{"compound": "ZnSiO₃", "space_group": "Ibam", "system": "conduction electrons", "method": "HSE06 + SOC", "thermoelectric power at 900 K and a carrier density of 1e+18 cm⁻³ [μV K⁻¹]": -533, "thermoelectric power at 900 K and a carrier density of 1e+19 cm⁻³ [μV K⁻¹]": -336, "thermoelectric power at 900 K and a carrier density of 1e+20 cm⁻³ [μV K⁻¹]": -154}
{"compound": "Ge₃Si₂O(PO₄)₆", "space_group": "P3̄1c", "system": "conduction electrons", "method": "r2SCAN + SOC", "thermoelectric power at 900 K and a carrier density of 1e+18 cm⁻³ [μV K⁻¹]": -582, "thermoelectric power at 900 K and a carrier density of 1e+19 cm⁻³ [μV K⁻¹]": -385, "thermoelectric power at 900 K and a carrier density of 1e+20 cm⁻³ [μV K⁻¹]": -195, "thermoelectric power at 900 K and a carrier density of 1e+21 cm⁻³ [μV K⁻¹]": -41}
{"compound": "langasite-type Sr₃Ga₃TaSi₂O₁₄", "system": "holes in the valence band", "method": "HSE06 + SOC", "thermoelectric power at 900 K and a carrier density of 1e+18 cm⁻³ [μV K⁻¹]": 827, "thermoelectric power at 900 K and a carrier density of 1e+19 cm⁻³ [μV K⁻¹]": 628, "thermoelectric power at 900 K and a carrier density of 1e+20 cm⁻³ [μV K⁻¹]": 430, "thermoelectric power at 900 K and a carrier density of 1e+21 cm⁻³ [μV K⁻¹]": 232}
{"compound": "Mg₂OSe", "space_group": "Pmmn", "system": "holes in the valence band", "method": "r2SCAN + SOC", "thermoelectric power at 900 K and a carrier density of 1e+18 cm⁻³ [μV K⁻¹]": 703, "thermoelectric power at 900 K and a carrier density of 1e+19 cm⁻³ [μV K⁻¹]": 505, "thermoelectric power at 900 K and a carrier density of 1e+20 cm⁻³ [μV K⁻¹]": 306, "thermoelectric power at 900 K and a carrier density of 1e+21 cm⁻³ [μV K⁻¹]": 109}
{"compound": "anticotunnite Li₂O", "system": "holes in the valence band", "method": "r2SCAN + SOC", "thermoelectric power at 900 K and a carrier density of 1e+18 cm⁻³ [μV K⁻¹]": 850, "thermoelectric power at 900 K and a carrier density of 1e+19 cm⁻³ [μV K⁻¹]": 652, "thermoelectric power at 900 K and a carrier density of 1e+20 cm⁻³ [μV K⁻¹]": 454, "thermoelectric power at 900 K and a carrier density of 1e+21 cm⁻³ [μV K⁻¹]": 262}
{"compound": "Cs3TiF7", "space_group": "P4/mbm", "system": "holes", "method": "r2SCAN + SOC", "thermoelectric power at 900 K and a carrier density of 1e+18 cm⁻³ [μV K⁻¹]": 858, "thermoelectric power at 900 K and a carrier density of 1e+19 cm⁻³ [μV K⁻¹]": 659, "thermoelectric power at 900 K and a carrier density of 1e+20 cm⁻³ [μV K⁻¹]": 461, "thermoelectric power at 900 K and a carrier density of 1e+21 cm⁻³ [μV K⁻¹]": 260}
{"compound": "Y6UO12", "space_group": "R-3", "system": "electrons", "method": "HSE06 + SOC", "remark": "The electrons are so heavy that they may hop rather than move in bands, which the calculation assumes", "thermoelectric power at 900 K and a carrier density of 1e+18 cm⁻³ [μV K⁻¹]": -764, "thermoelectric power at 900 K and a carrier density of 1e+19 cm⁻³ [μV K⁻¹]": -565, "thermoelectric power at 900 K and a carrier density of 1e+20 cm⁻³ [μV K⁻¹]": -366, "thermoelectric power at 900 K and a carrier density of 1e+21 cm⁻³ [μV K⁻¹]": -156}
{"compound": "Rb2AgPS4", "space_group": "P-1", "system": "electrons", "method": "HSE06 + SOC", "thermoelectric power at 900 K and a carrier density of 1e+18 cm⁻³ [μV K⁻¹]": -697, "thermoelectric power at 900 K and a carrier density of 1e+19 cm⁻³ [μV K⁻¹]": -499, "thermoelectric power at 900 K and a carrier density of 1e+20 cm⁻³ [μV K⁻¹]": -303, "thermoelectric power at 900 K and a carrier density of 1e+21 cm⁻³ [μV K⁻¹]": -122}